First-principles data

compound	symmetry	functional	remark	energy of mixing from GeAsSe and GePSe in the C2/m structure [meV/atom]
AsGe₄P₃Se₄	P1	r2SCAN	doubtful: it includes the strain energy of another functional's geometry	3.280
AsGe₂PSe₂	P1̄	HSE06+D3(BJ)	-	4.433